Calculated properties

r²SCAN+rVV10 predicts that substitutional Ta on the W site in freestanding 2H-WS2 monolayer (remark: such values missed their lab check) has a (0/−) defect level above the top of the valence band of 0.55 eV, a (0/−) defect level below the bottom of the conduction band of 1.43 eV and a defect level ε(0/-1) with respect to the vacuum level of -5.41 eV. ωB97M-V/SMD//B3LYP-D4 predicts that the aqueous-phase cleavage of the SiH(OH)-Si backbond by HF on an edge of the H-capped Si10 cage model of Si(100) (3 additional explicit water molecules, 1 M etchant, associative mechanism) (remark: this method missed its lab check) has an electronic energy of the post-reaction complex with respect to the separated reactants of -123.7 kJ/mol. r²SCAN predicts that a Ga atom (bonded to 5 O; 3.36 Å from the defect) at interstitial H (charge +1; as a hydroxyl; nearest metals Ga at 2.4 Å, Zn at 2.5 Å, Zn at 2.5 Å, Ga at 2.7 Å and Ga at 2.8 Å) in amorphous Ga-Zn mixed oxide with a molar Ga-to-Zn ratio of 2:1 (remark: not checked against measurements; a learned potential made the glass; without the cell's charged background, about 0.2 eV higher per unit of positive charge; with the core hole its sign may differ) has an initial-state contribution to the Ga 1s binding energy shift from the average over Ga atoms in the defect-free film of 0.08 eV and a ΔEB(Ga 1s, initial state) with respect to the same site in the defect-free cell of 0.11 eV. ωB97X-D3(BJ) gives gaseous IrO3⁻ (triplet, anion of: iridium trioxide) a Hirshfeld charge q(Ir) of 0.28 e, a Hirshfeld charge on each O atom of -0.43 e, an integrated spin density on the Ir atom (Hirshfeld partitioning) of 0.98 and a Hirshfeld spin population ρ_spin of each O of 0.34. RPBE//rev-vdW-DF2 predicts that CH3CHCH2 adsorbed on Rh(211) (remark: the same calculation in rev-vdW-DF2 missed its lab check) has a ΔE_ads (negative for stable adsorption) of -0.77 eV and an E_f (vs. CH4(g), H2(g)) of 2.27 eV. GGA-PBEsol predicts that Hf0.5Zr0.5O2:Cr (Pca2₁, 6.25% cation-site substitution, 1.56% of O sites vacant for charge balance) (σ = 0, one Hf15Zr15Cr2O63 SQS supercell, coherent polarization reversal with polar/spacer layer exchange) (remark: not checked against measurements; another path to the same state is lower) has a barrier height for polarization switching of 88.6 meV per formula unit. DD-PBE0 gives O-vacancy defect in an a-In-Zn-O film composition of In:Zn = 1:2 (atomic) (averaged across samples) (remark: a learned potential made the glass; not checked against measurements; some of its traps are shallow in r2SCAN, and may ionise in a larger cell) a thermodynamic (+2/0) level measured downwards from the conduction band minimum, with the site optimized separately for each charge state of -0.10 eV. r²SCAN+rVV10 gives ZrO2:Lu (Pca2₁, 6.25% cation-site substitution, 1.56% of O sites vacant for charge balance) (σ = 0, one Zr30Lu2O63 SQS supercell, coherent polarization reversal with polar/spacer layer exchange) a mean anion displacement relative to the cations of 0.532 Å and a path-averaged Z* per anion of -1.97 e. HSE06-D3(BJ)//r²SCAN+rVV10 with a CCSD(T) cluster correction gives the etch step H2O2(g) → H2O (near the surface, with no covalent bond to it) + O (on its neighbour Si and the site's own Si), with the surface's Si-Si (the named bond) parted (the first reaction of H2O2 near the Si-Si back bond of (*Si)3SiH) on Si(111), with one H on each top Si atom (1.15 nm² cell) (remark: not checked against measurements) an adsorption energy of the unreacted molecule (negative = exothermic) of -0.18 eV and a reaction energy from the separated reactants to the product of -4.67 eV. r²SCAN on r²SCAN+rVV10 geometries predicts that a C atom (bonded to 3 H and C; one of 2 alike) of gaseous bis(ethylcyclopentadienyl)magnesium (Mg(EtCp)2) (isolated-molecule calculation) has a ground-state Bader charge of C of 0.04 e, a C Bader charge (core-hole state, incl. hole charge) of -1.08 e and an initial-state ΔBE(C 1s) range across like atoms (max − min) of 0.13 eV. harmonic transition-state theory on rev-vdW-DF2 predicts that the reaction CH2NH* → CHNH* + H* on Ni-terminated δ-Ni2Si(100) (axes b < a < c) (remark: this method missed its lab check on barriers) has a log10(kf/s⁻¹) at 200 °C of 9.5, a log10(kf/s⁻¹) at 300 °C of 10.2, a log10(kf/s⁻¹) at 400 °C of 10.6, a log10 of the reverse rate constant in s⁻¹ at 300 °C, per site at unit coverages of 9.4 and a reactive sticking coefficient at 300 °C (log10) of 0.0. RPBE//r²SCAN+rVV10 predicts that NH2/NH-terminated a-Si3N4 after NH2 → Cl exchange at 3.4 sites/nm² (rearranged structure) (surface area of 1.16 nm² per cell) (remark: a rebuilt layer, which a real surface needn't reach; one patch of a glass that a learned potential made) has a vacuum-level shift ΔE_vac from the unmodified surface, with the slab-interior potential as reference of 1.23 eV. DLPNO-CCSD(T)/CBS//B3LYP-D4 plus ωB97M-V/SMD solvation gives the aqueous cleavage of the Si-B bond of SiH2(OH)-BH3⁻ (a cluster model of boron-doped silicon) by HF (adduct-free direct pathway, 1 M etchant, 3 added explicit waters) (remark: this method missed its lab check) a free energy of the pre-reaction complex with respect to the isolated reactants at 25 °C of 21.4 kJ/mol, a TS1 Gibbs energy minus the sum of the isolated reactant Gibbs energies (H transfer, T = 25 °C) of 81.5 kJ/mol, a free energy ΔG_int at 25 °C of the reaction intermediate prior to bond scission relative to the free reactants of 22.3 kJ/mol and a relative Gibbs energy of the post-reaction complex (25 °C, separated reactants as zero) of -90.8 kJ/mol. DLPNO-CCSD(T)/CBS//B3LYP-D4 plus ωB97M-V/SMD solvation predicts that aqueous-phase scission of the silicon–oxygen bond in SiF3-OSiH3 (a molecular model for SiO2) by H3PO4 (3 additional explicit water molecules, 1 M etchant, associative pathway, not the lowest path found) (remark: this method missed its lab check; rough, as a constrained structure stands in for a saddle) has a free energy of activation ΔG_act (25 °C, max. rise from reactants or any prior minimum) of 58.6 kJ/mol. transition-state theory on rev-vdW-DF2//r²SCAN+rVV10 (no better than guessing on published processes) gives the initial uptake of RuO4 after the inhibitor pivalic acid (100 Pa; a full layer wherever it stays) on TiN(100) (bare) versus OH-terminated a-SiO2 at 4.1 per nm² (precursor partial pressure 10 Pa) (remark: this method missed its lab check on sticking probabilities; first steps on ideal surfaces, not a film's selectivity; one patch of a glass that a learned potential made; the slab has a lower form; this approach missed its lab check on selectivity; uptake on TiN(100) is rough) a log10(rate on TiN(100) / rate on SiO2) at 150 °C of 1.7. transition-state theory on optB88-vdW//r²SCAN+rVV10 predicts that the reaction [C6H13S]* + HfCl4 → Cl* + [C6H13S]HfCl3* at a full inhibitor layer of hexanethiol (bound by HexSH → C6H13S* + ½ H2; 5.7 per nm²), less one molecule per cell, on bare Ru(0001) (1.57 nm² cell, gas at 10 Pa) (remark: not checked against measurements; from a constrained structure, not a true saddle; the top may be a constrained point on the way into the layer; with estimated vibrations) has an Ea(from adsorbed state, 250 °C) in the Arrhenius rate law of 0.84 eV, a log10(k/s⁻¹) from the adsorbed state at 250 °C of 3.9, a log kb (base 10, backward reaction, s⁻¹) at 250 °C of 3.9 and a log10(forward TOF / s⁻¹) at 250 °C, without the back reaction of -3.0.